compound  space group  system  functional  remark  result  measured
scandium gallium indium nitride (ScGa2In3N6)  C2/m  -  PET-OMAD-S+D3(BJ) (machine-learned potential)  -  formation enthalpy -0.39 eV atom⁻¹  -
tungsten molybdenum silicide (W3MoSi8)  Cmmm  -  MACE-MPA-0 (machine-learned potential)  -  bulk modulus 294 GPa  -
HfSe2  P-3m1  under -3% of biaxial strain in the (0001) plane  PBE+D3(BJ)  -  length of lattice vector a 3.604 Å; lattice parameter c 6.144 Å  unstrained HfSe2 (octahedral coordination, P-3m1): a = 3.748, c = 6.159 Å
Si7Ge  P-43m  -  Tersoff (force field)  -  max. Γ phonon freq. (computed cell) 527.3 cm⁻¹; enthalpy of mixing ΔH_mix with respect to pure Fd-3m germanium and Fd-3m silicon 3.062 meV/atom  -
rock-salt ZnO  Fm-3m  (110) facet, t_film = 6.1 Å  PBE+D3  -  E_vac − E_CBM 5.23 eV  ZnO (P63mc): electron affinity = 4.3 eV (n-type)
SnGeC2  -  neutral C vacancy (next to 2 Ge and 1 Sn) in a sheet, 32-atom cell  PBE+D3(BJ)  -  ionization potential 4.24 eV  -
magnesium aluminum antimonide (Mg4AlSb)  R-3m  (11-20) facet, t_film = 4.7 Å  PBEsol+D3(BJ)  -  computed direct gap Eg,dir 0.594 eV  -
C2GeSi5  Cm  (010) surface, 7.1 Å film  PET-OMat-S (machine-learned potential)  -  surface energy σ 1.04 J/m2  -
lithium osmium oxide (LiOsO3)  R-3c  -  DFT-PBEsol  -  length of lattice vector a 5.112 Å; lattice parameter c 13.02 Å; density ρ 8.291 g/cm^3; mean nearest-neighbour distance 1.911 Å; average distance from Os to its 6 nearest neighbors 1.945 Å  a = 5.07, c = 13.224 Å (centrosymmetric R-3c, 300 K, neutron diffraction)
cobalt nickel silicide (Co2NiSi6)  I4/mmm  (100) facet, t_film = 3.8 Å  r2SCAN+rVV10  doubtful: the cell's symmetry or starting geometry may have kept it from a lower structure  mean density of states in a window of roughly ±0.2 eV centred on EF 0.429 states/eV per atom  -
Cs2PtI6  Fm-3m  (111) surface, 6.5 Å film  DFT-r2SCAN  -  mean nearest-neighbour distance 2.977 Å; geometric slab thickness excluding atomic radii 3.137 Å; closest atom–atom distance 2.702 Å  -
Bi2Sb4Te9  C2/m  -  DFT (LDA)  doubtful: it includes the strain energy of another functional's geometry  formation enthalpy -0.15 eV atom⁻¹  -